First-principles data

optB88-vdW//rev-vdW-DF2 predicts that the bond scission of adsorbed Al(C2H5)3Cl that gives Al(C2H5)2Cl* and C2H5* on the Al-terminated (10-11) surface of Ni2Al3 (remark: the same calculation in rev-vdW-DF2 missed its lab check) has a forward activation barrier from the adsorbed reactant of 0.37 eV. HSE06 on r2SCAN geometries gives an H atom (neighbours Zn at 1.75 Å (which has 3 O), In at 2.12 Å (5 O), Zn at 2.15 Å (4 O); nearest O at 2.75 and 2.92 Å) at an O vacancy holding one H (charge -1; as H on metal; the missing O was bonded to 1 In and 3 Zn; nearest metals Zn at 2.0 Å, Zn at 2.2 Å, In at 2.2 Å, Zn at 2.4 Å and Zn at 3.2 Å) in amorphous In-Ga-Zn oxide (In:Ga:Zn = 2:1:3) (remark: such values missed their lab check, which had only other elements; a learned potential made the glass; it may ionize in a larger cell; metals trap two of the electrons, and in HSE06 such forms are almost never as stable as charge +1) a ²H NMR quadrupolar coupling parameter C_Q of 0.035 MHz and a η (EFG) of 0.71. r2SCAN+rVV10//rev-vdW-DF2 gives surface-bound I atom on Al-terminated NiAl(100) (remark: the same calculation in rev-vdW-DF2 missed its lab check) an adsorption energy, with more negative values meaning stronger binding of -3.47 eV and a formation energy relative to HI(g) and H2(g) of -2.38 eV. PBEsol ΔSCF on r2SCAN+rVV10 geometries predicts that an I atom (in H2ISi; bonded to Si; accepting an H bond from O) of reacted SiH2I2 (split into H2ISi (on Ge) and I (on Si)) on Si0.5Ge0.5(100) slab with one Si-bound OH and one Ge-bound H per dimer, alternating between the two sides of the row (0.82 nm⁻² coverage) (remark: its lab check passed, but had no case like this; one random arrangement of the alloy; other products may be lower) has an I 3d5/2 core-level binding energy (CLBE, from the surface's pre-adsorption vacuum level, aligned to one measured peak) of 624.71 eV. RPBE predicts that an isolated Al adatom on Al(111) biaxially compressed by 1.5% (remark: not checked against measurements) has a lowest-barrier direction's hop activation energy of 0.028 eV. transition-state theory on r2SCAN+rVV10 gives an isolated Pt adatom at a close-packed step edge of Ag(100) (remark: this method missed its lab check on barriers; the adatom is metastable, as it's lower once it enters or rearranges the surface) a rate constant k(25 °C) per path for terrace hops of 7.4e-07 s⁻¹, a rate constant k(100 °C) per path for terrace hops of 0.0039 s⁻¹, a rate constant k(250 °C) per path for terrace hops of 67 s⁻¹ and a rate constant k(400 °C) per path for terrace hops of 15000 s⁻¹. binary-encounter-Bethe (BEB) theory on G0W0 levels//ωB97X-D3(BJ) gives gaseous In(OAc)2 (name: bis(acetato)indium) (remark: not checked against measurements) a Maxwellian EII rate coefficient at kT_e = 2 eV of 3.8e-16 m³/s, a Maxwellian EII rate coefficient at kT_e = 3 eV of 3.1e-15 m³/s, a Maxwellian EII rate coefficient at kT_e = 5 eV of 2.1e-14 m³/s and a Maxwellian EII rate coefficient at kT_e = 10 eV of 1.2e-13 m³/s. r²SCAN predicts that Cr migration by the vacancy mechanism in Ta [Im-3m] (path: the lowest for long-range travel, on Ta's site, paired with a vacancy of Ta) (remark: the same calculation in PBEsol missed its lab check) has a lowest principal component of the activation elastic dipole tensor, transition state minus the orientation average of the ground state (positive if the crystal expands) of 4.8 eV, a middle principal value of the elastic dipole difference between the transition state and the orientational average of the ground state, positive for expansion of 6.3 eV and a ΔP_max, largest principal elastic dipole of the transition state after subtracting the orientation-averaged ground-state dipole (positive for dilatation of the crystal) of 6.3 eV. rev-vdW-DF2 predicts that the reaction Ni(iPr-dad)* → Ni(CH3CH(CH3)NCHCHNC(CH3)CH3)* + H* on Ni/Si-terminated NiSi(010) (axes b < a < c) (iPr-dad: 1,4-diisopropyl-1,4-diazabutadiene) (remark: this method missed its lab check; the surface itself rearranges) has a forward activation barrier from the adsorbed reactant of 0.64 eV. HSE gives an O vacancy near an interface of the Hf0.5Zr0.5O2/SiO2/Si(001) stack (1.3 Å into amorphous SiO2 from interface 4, the lower (001) face of Si against SiO2, site bonded to 2 Si) (remark: one site in one model; one charge is only metastable; this method missed its lab check; includes rebonding) a vertical trap level ET − EV(Si) for charge +1 → 0 of 1.54 eV, a Franck-Condon shift in the final state of the +1 → 0 charge transition of 2.48 eV and a mass-weighted structural difference between the equilibrium geometries in charge states +1 and 0 of 8.8 amu^½ Å. DD-PBE0 on HSE06 geometries gives Mn on Ga's site next to interstitial Be in wurtzite GaN [P63mc] (charge +2, spin 2, about Cs symmetry, nucleus: Be with 3 N at 1.64 to 1.68 Å and 6 Ga at 2.24 to 2.61 Å, part of the defect, 3.84 Å from the atom with the most spin) an isotropic hyperfine coupling constant for ⁹Be of -1.26 MHz, a ⁹Be dipolar HFC constant A_dip (A∥ = A_iso + 2A_dip) of -0.25 MHz, a CQ(⁹Be) of 1.82 MHz and a ∫(ρ↑ − ρ↓) dV over the atom's Voronoi cell of 0.013 electrons. ωB97X-D3(BJ) gives the transition state of the gas-phase protolysis Ir(cod)Cp + N2H4 → Ir(NH2NH)(cod) + CpH (singlet path; cod: 1,5-cyclooctadiene) a forming H–C bond length of 1.21 angstrom and a MBO of the forming H–C bond of 0.69. HISS gives the complex formed by hafnium at the indium position and an oxygen vacancy in bixbyite indium oxide (6-fold O-coordinated In site, mean distance 2.19 Å, total magnetic moment 0 μB for q = +3 and 1 μB for q = +2) (remark: the pair isn't bound at some charges; the host also self-traps holes; such barriers missed their lab check, and real ones can be far lower) a classical activation energy for hole capture at charge +2, from the CC diagram of 1.01 eV. r²SCAN predicts that an O atom (bonded to 4 In at 2.12 to 2.38 Å) in In-Ga-O in the amorphous phase (In:Ga at. ratio 2:1) (defect-free, melt-quenched sample 3) (remark: such values missed their lab check; a learned potential made the glass) has a nuclear quadrupole coupling constant C_Q of ¹⁷O of 2.02 MHz and a η (EFG) of 0.57. HSE predicts that an O vacancy with added H and F near the interface of amorphous SiO2 on amorphous InGaZnO4 (6.4 Å into the amorphous InGaZnO4 from interface 1) (remark: one site in one model; a nearby site is lower; a lower state of another sort isn't counted; a lower structure may be missing; not checked against measurements) has a binding energy of H and F relative to the free atoms (positive = bound), charge +2 in initial and final configurations of 8.24 eV, a H + F binding energy vs. free atoms, positive when bound, EF at the a-InGaZnO4 VBM of 8.24 eV, a binding energy w.r.t. gas-phase H and F atoms, one of each (positive when bound), mid-gap Fermi level of a-InGaZnO4 of 8.24 eV and a binding energy vs. free H + free F atoms (bound if > 0), Fermi energy at the conduction-band minimum of a-InGaZnO4 of 8.24 eV. HSE06-D3(BJ)//r2SCAN+rVV10 predicts that the reaction Pd* + Cl* + HNMe2(g) → Pd(NMe2)* + HCl(g) at a top Pd atom (originally bonded to 4 Cl) on α-PdCl2(110) slab (periodic surface cell, 1.55 nm² in area) (remark: not checked against measurements) has a ΔE_rxn for the ligand-uptake step of 0.00 eV. LAK on r2SCAN geometries predicts that an O atom (bonded to 2 In and 2 Ga; 3.59 Å from the defect) at interstitial H (charge -1; as a hydroxyl; nearest metals In at 2.7 Å, Zn at 2.7 Å, Ga at 2.8 Å, Zn at 2.8 Å and Zn at 3.3 Å) in amorphous In-Ga-Zn oxide (In:Ga:Zn = 5:1:6) (remark: such values missed their lab check; a learned potential made the glass; it may ionize in a larger cell; metals trap two of the electrons, and in HSE06 such forms are almost never as stable as charge +1) has a nuclear quadrupole coupling constant C_Q of ¹⁷O of 3.00 MHz. r²SCAN gives vacancy-mediated tin diffusion in niobium carbide [Fm-3m] (substituting for C, as a complex with a vacant C site) a QB(Sn, TS) from Bader charge analysis of -0.15 e, a m_Sn at the TS of 0 μ_B, a saddle-point relaxation volume of 24.0 Å^3, a minimum Sn-C distance at the transition state of 2.09 angstrom and a minimum Sn-Nb distance at the transition state of 2.52 angstrom. r2SCAN with half a core hole predicts that an O atom (neighbours Ga at 1.85 Å (which has 4 O), In at 2.12 Å (6 O), Zn at 2.13 Å (4 O), In at 2.52 Å (6 O)) in amorphous InGaZnO4 generated with a cooling rate of 3 K/ps (undefected host, quenched structure no. 8, broadening width 1 eV, energies corrected to reproduce the experimental peak in ZnO) (remark: such values missed their lab check; a learned potential made the glass) has an oxygen K-edge photoabsorption onset (defined by σ reaching 0.25 Mb) of 531.62 eV, an O K-edge absorption centroid position in the 528–548 eV window of 538.63 eV, a location of the 1st of 2 maxima in the O K-edge absorption cross-section of 533.5 eV and an O K-edge absorption peak energy (2nd of 2 peaks) of 538.9 eV. RPBE on rescaled r2SCAN geometries predicts that a free-standing [0001] nanowire (d = 0.82 nm) of IrAl3 [P63/mmc] (27-atom Al20Ir7 repeat unit) (remark: not checked against measurements; partly reconstructed from the ideal cut) has an energy per atom relative to the bulk crystal at 0 K (excess atoms referenced to Ir metal) of 0.623 eV/atom and a 0 K surface excess energy per nominal area with a metallic Ir reservoir for off-stoichiometric atoms of 1.32 J m-2. DD-RSH-CAM predicts that copper at an interstitial site in ZnMgO2 [Pmc21] (ordered phase of the alloy) (remark: a lower state may be missing; this method missed its lab check) has a lowest stable charge state of 0.00 e. binary-encounter-Bethe (BEB) theory on Hartree-Fock orbitals with an ωB97M-V threshold gives gaseous SiF4(py) (name: tetrafluoro(pyridine)silicon) (remark: this method missed its lab check) a peak total electron-impact ionisation cross-section of 16.1 Å². r2SCAN ΔSCF on r2SCAN+rVV10 geometries predicts that a C atom (in a molecule with no bond to the surface; bonded to 3 H and N; one of 4 alike) of intact adsorbed Hf(NEtMe)4 on amorphous SiO2 surface at a coverage of 4.1 Si-CH3 groups per nm² (0.69 nm⁻² coverage) (remark: not checked against measurements; one small patch, and a learned potential made the glass) has a carbon 1s core-electron binding-energy shift relative to C bonded to 3 H and N in gaseous Hf(NEtMe)4, averaged over 4 such atoms of -0.69 eV, a ground-state (initial-state) contribution to the C 1s binding-energy shift relative to C bonded to 3 H and N in gaseous Hf(NEtMe)4, averaged over 4 such atoms of -0.27 eV and a final-state (screening) contribution to the C 1s core-level shift relative to C bonded to 3 H and N in gaseous Hf(NEtMe)4, a mean over 4 such atoms of -0.42 eV. ωB97X-D3(BJ) predicts that the gas-phase reaction MoCp2 + Si(OH)(OSiH3)3 → MoH(OSi(OSiH3)3)Cp2 (second reactant: a molecular model of a lone silanol; surface modeled: silica) has an atomic charge of Mo in the first reactant from Hirshfeld population analysis of 0.36 e, a second reactant's reacting H–O bond length of 0.96 angstrom and a Mayer bond order (MBO) of the reactive H–O bond in the second reactant of 0.93. DD-PBE0 on HSE06 geometries gives P on Si's site next to a vacancy of Zr in ZrSiO4 [I41/amd] (charge 0, spin 1/2, about C1 symmetry, nucleus: P with 4 O at 1.50 to 1.57 Å, part of the defect, 3.28 Å from the atom with the most spin) (remark: this charge is never the stable one; the isotropic part lacks core polarization) a ³¹P isotropic hyperfine interaction a_iso of -0.80 MHz and a ³¹P anisotropic hyperfine coupling constant b (A∥ = a + 2b) of 0.74 MHz. r²SCAN predicts that the complex formed by aluminum at the hafnium position and fluorine at the oxygen position in HZO [Pc] (polar orthorhombic phase, Hf and Zr in alternate (001) planes, charge -2, on the O site with 2 Hf at 2.04 to 2.13 Å and 1 Zr at 2.17 Å, atom: Hf with 6 O at 2.01 to 2.25 Å and 1 F at 2.37 Å, 2.4 Å from the defect) has a ground-state partial charge on hafnium from Bader analysis of 2.64 e and a Bader charge difference Δq of Hf (defective minus pristine crystal) of -0.02 e. HISS predicts that missing O atom near the interface of amorphous HfO2 with amorphous Al2O3 (distance to interface 1 = 0.9 Å, in a-HfO2, nearest neighbors 1 × Al, 2 × Hf) (remark: one site in one model; shallow levels aren't counted; the defect moves or rebonds away from this site; a lower structure may be missing) has a stable charge state at the VBM of amorphous HfO2 of 2 e and an equilibrium charge state at EF = EC in a-HfO2 of 0.00 e. RPBE//rev-vdW-DF2 gives Al(CH3)2(ads) on (Al,Co)-terminated CoAl(110) with CO(ads) already present at 6.6 nm⁻² (slab area 0.91 × 10⁻¹⁴ cm² per cell) (remark: the same calculation in rev-vdW-DF2 missed its lab check on clean surfaces) a formation energy with Al(s), CH4(g) and H2(g) as reference states of 0.71 eV. r²SCAN gives an O atom (bonded to 4 In; 3.74 Å from the defect) at interstitial H (charge +1; as a hydroxyl; nearest metals In at 2.6 Å, In at 2.6 Å, In at 2.6 Å, In at 2.8 Å and In at 3.2 Å) in In-Ga-O in the amorphous phase (In:Ga at. ratio 3:1) (remark: such values missed their lab check; a learned potential made the glass; includes a lasting rearrangement of the glass) a nuclear quadrupole coupling constant C_Q of ¹⁷O of 1.06 MHz and a η (EFG) of 0.47. r²SCAN gives an added O atom (bonded to 3 Hf at 2.07 to 2.11 Å; 3.8 Å into the monoclinic HfO2(010) from the electrode's outer plane) at interstitial O (3.8 Å into the monoclinic HfO2(010) from the electrode's outer plane) in a stack of Mo(110)/m-HfO2(010)/Mo(110) stack with 5.6 extra O atoms per nm² (remark: one small model of the interface; includes a wider rearrangement of the stack; atoms move off their sites) a ground-state atoms-in-molecules (AIM) charge on O of -1.34 e and a core-hole-induced increase in on-site electron occupation for bands within about 1 eV of EF of 0.00. GGA-PBEsol gives diffusion of the pair of substitutional W and a vacancy on Al sites along the Σ5 (310)[001] symmetric tilt grain boundary in CsCl-type IrAl (remark: not checked against measurements) a [1-30] migration barrier of 5.34 eV. r2SCAN on HSE06 geometries predicts that cadmium on a lattice site in alpha-germanium (at the measured lattice, charge 0, spin 1, about C3v symmetry, nucleus: Ge with 4 Ge at 2.44 to 2.45 Å, 3.93 Å from the atom with the most spin, mean of 3 alike) (remark: probably depends on the cell's size; sensitive to the k-mesh; the isotropic part lacks core polarization) has an isotropic hyperfine coupling A_iso of the ⁷³Ge nucleus of -1.51 MHz and a ⁷³Ge dipolar hyperfine constant T (A∥ = a_iso + 2T) of -0.70 MHz.